DFT results

LaPdAgSi2 in I-4m2 by r2SCAN → mean interband ε2 from 800 to 2500 nm 19
Rb2NiCrSe4 in Fddd by r2SCAN+rVV10 → theoretical band gap 0.45 eV
Sr2CaGa in P4/mmm by r2SCAN → electrons per atom (filled shells, Ga 4s) 1.7, band centre from the Fermi level (filled shells, Ga 4s) -5.71 eV, electrons per atom (filled shells, Ga 4p) 3.0, band centre from the Fermi level (filled shells, Ga 4p) -1.12 eV
SrMg8Rh4 in I4/mmm by r2SCAN → states at the Fermi level per eV per atom of its element (Sr 4d) 0.57, states at the Fermi level per eV per atom of its element (Rh 4d) 0.47
KMn4(PO4)3 in Pnma by r2SCAN+U → electron mass (along a) 0.51 m_e, electron mass (along b) 0.53 m_e, electron mass (along c) 0.56 m_e
AuInS2 in P2/c by r2SCAN → distance to the next valence band 0.98 eV
Cu2InGaS4 in I-4 by GW (G0W0 from r2SCAN) → quasiparticle weight at valence top 0.70, quasiparticle weight at conduction bottom 0.78
Na2S5 in Pnma by r2SCAN → mean electron effective mass 1.80 electron masses
Ti2Ir2Cu2GaAl in P-4m2 by r2SCAN → formation energy -0.64 eV per atom
Pt3In in P6_3/mmc by r2SCAN → width of hyperbolic range 0.00 eV, mean interband ε2 from 800 to 2500 nm 48
BaAu3Al4 in P4/mmm by r2SCAN → resistivity times mean free path along worst axis 28.0 ×10⁻¹⁶ Ω m²
C4H20Cl4CoN2O4 in P-1 by r2SCAN+U+rVV10 → Curie Weiss temperature -2.8 K